Q: What does r²SCAN give for K2LiAlH6 (space group Fm-3m, No. 225) (+1.6% biaxial strain in the (001) plane) (remark: without LO-TO splitting)?
A: The highest phonon wavenumber at q = 0 (without LO–TO splitting) is 1506 1/cm.